First-principles data

## Rh5Ge3 (Pbam)
r2SCAN meta-GGA results
E_f: -0.47 eV atom⁻¹

## Al2ZnGeSb4 (I-42m), temperature: 300, mass of: Zn, mass: 200.6
Boltzmann equation in r2SCAN, with Zn's mass set to 200.6 results
directionally averaged κ_L at 300 K from the r2SCAN phonon BTE with one element's mass altered: 10.75 W/(m K)
largest principal value of the r2SCAN BTE lattice thermal conductivity tensor at 300 K with the mass of one element artificially altered: 11.22 W/(m K)
r2SCAN BTE phonon thermal conductivity κ_ph in the direction of poorest heat conduction at 300 K, with one element assigned a different mass: 9.81 W/(m K)
r2SCAN-BTE phonon thermal conductivity anisotropy factor (highest/lowest direction) at 300 K after changing the atomic mass of one element: 1.14
isotopically pure average lattice thermal conductivity at 300 K (r2SCAN, BTE, one element's mass changed): 11.57 W/(m K)
mean relative phonon linewidth at 300 K (BTE, r2SCAN, one element's mass changed): 0.53 %